{"formula": "Ti(0001) on top of rock salt-type KBr(001)", "xc": "r2SCAN+rVV10", "remark": "this method failed a lab check: a work of adhesion's change between two substrates", "work of separation [J/m²]": 0.62, "work of adhesion (at most twice the metal's surface energy) [J/m²]": 0.62, "contact angle [degrees]": 138}
{"formula": "In0.3125Ga0.6875As0.6875Sb0.3125/AlAs0.1875Sb0.8125 on InP(001)", "xc": "HSE06+SOC", "electron barrier from the first layer into the second [eV]": 0.628, "hole barrier from the first layer into the second [eV]": 0.092, "computed first layer's gap [eV]": 0.478, "computed second layer's gap [eV]": 1.197}
{"formula": "6H SiC(0001)B on a trigonal PtS2(0001) substrate", "xc": "r2SCAN+rVV10", "work of separation [J/m²]": 0.76, "shortest distance across [Å]": 2.21, "interface dipole [eV]": -0.09}
{"formula": "P63/mmc Cd(10-11) on Pbam PbZrO3(001)", "xc": "r2SCAN+rVV10 with HSE06 band edges", "remark": "this method failed a lab check: a barrier's change between two metals on one substrate", "electron barrier [eV]": 0.97, "hole barrier [eV]": 2.57}
{"formula": "Re(0001) on top of fluorite-type SrF2(110)", "xc": "r2SCAN+rVV10", "spacing [Å]": 2.37}
{"formula": "VNi2Ga/GaAs(100) interface", "xc": "r²SCAN", "interface energy [J/m²]": 0.53}
{"formula": "cubic K2PdCl6(100) on a cubic CaO(100) substrate", "xc": "r2SCAN+rVV10", "work of separation [J/m²]": 0.42, "shortest distance across [Å]": 2.69, "interface dipole [eV]": 0.36}
{"formula": "ZrB12 on ZnTe(001)", "xc": "r²SCAN", "interface energy [J/m²]": 1.53}